According to r2SCAN, Ni2Tc in #71 has a B0 of 272 GPa. According to HSE06 with spin-orbit coupling, on the junction's k-mesh, MgGeAs2 in I-42d has a calculated band gap of the junction material with spin-orbit coupling of 1.45 eV. At the HSE06 level, Tl3PrS3 in P21/m (remark: 4f levels left out) shows a calculated lowest direct bandgap of 2.21 eV and a calculated band gap with SOC of 1.97 eV. According to r2SCAN, Zn3Mg2Te5 in #5 has a mean atomic volume of 30.6 Å³ per atom.